We ran MACE-MPA-0 (machine-learned potential) on neutral V(S) (5-fold site) in hexagonal MgLa₄OS₆ (P6₃mc) (24-atom supercell, elemental reference states) and found that its E_form is 3.83 eV.

When neutral Liᵢ in tetragonal Ti₅SiN₈ (I4̄) (28-atom supercell, elemental reference states) is calculated with revPBE (remark: doubtful: it includes the strain energy of another functional's geometry), the E_form is 0.22 eV.